Task: estimate the HSE12s result for a slab model of the (11-20) surface of Co1 Fe6 (≈10-Å-thick layer, film plane {321} in the underlying cubic frame, outermost Fe exchanged for Al).
Answer: calculated band gap 0.00 eV

Q: What does HSEsol give for a (010)-oriented Cu2 Hg1 Se1 Si1 Te3 surface in Cm (8.5 Å thick film) (remark: doubtful: the cells may differ in a second way, such as a distortion that only some of them made, so their differences needn't come from the stated change)?
A: The ionization energy is 5.81 eV.

Task: estimate the rVV10 result for neutral V_Ge (site 2 of 5) in ordered Sn0.375Ge0.625Se0.625Te0.375 in Pm (calculated in a cell of 32 atoms) (remark: doubtful: the cells may differ in a second way, such as a distortion that only some of them made, so their differences needn't come from the stated change).
Answer: mean outward shift of the defect site's first shell of neighbours 0.486 Å

Task: estimate the r²SCAN result for Al_Pb (site 1 of 2) in trilead tetraoxide (Pb3O4) in Pbam (1 out of 12) (remark: doubtful).
Answer: lattice constant a 6.890 Å

Task: estimate the r2SCAN+SOC result for P3 Pd4 Sr2 Zn1 in C222.
Answer: density of states within about 0.4 eV of the Fermi level 0.451 states/eV per atom

Q: What does r²SCAN give for a (110)-oriented Cu1 Ni1 Pd1 surface in I4mm (5.6 Å thick film)?
A: The surface energy is 1.81 J/m2.

Q: What does vdW-DF2 give for a slab model of the (110) surface of Cu4 Mn1 Pd4 (~11 Å thick, indexed on the ordered crystal's axes, outermost Cu replaced by Au)?
A: The density of states within about 0.2 eV of the Fermi level is 0.418 states/eV per atom, the spin polarisation near the Fermi level is 1.72 % and the largest spin moment on one atom is 3.634 μB.

Task: estimate the PBEsol result for Mo8 Ta1 in I4/mmm.
Answer: formation energy -0.06 eV/atom

Task: estimate the SG4 result for neutral V_La (site 1 of 2) in Cu4 La3 Zn7 in C2/m (pure-element reservoirs, 28-atom supercell) (remark: doubtful: it includes the strain energy of another functional's geometry).
Answer: formation energy 3.20 eV

Task: estimate the PBEsol result for CmO2 in Fm-3m.
Answer: lattice constant a 5.358 Å

Task: estimate the PBEsol result for a (100)-oriented Ga2 Rh2 Y1 surface in P4/nmm (8.4 Å thick film).
Answer: calculated band gap 0.00 eV

Task: estimate the PBEsol result for a (10-10)-oriented β-Na2ThF6 surface (20.7 Å thick film).
Answer: surface energy 0.26 J/m2

Task: estimate the r²SCAN result for a (010)-oriented Si1 Ta1 W1 surface in Ima2 (9.0 Å thick film).
Answer: work function 3.96 eV

Q: What does MACE-MPA-0 (machine-learned potential) give for C2 Cr2 Mo1 Nb1 in P4mm?
A: The bulk modulus is 305 GPa.

Q: What does PET-OMAD-S (machine-learned potential) give for In2AlN2P in Imm2?
A: The volume is 14.1 Å³/atom.

Q: What does MS1 give for a (0001)-oriented hexagonal tripotassium bismuthide surface in P63/mmc (5.4 Å thick film) (remark: doubtful: it includes the strain energy of another functional's geometry)?
A: The surface energy is 0.18 J/m2.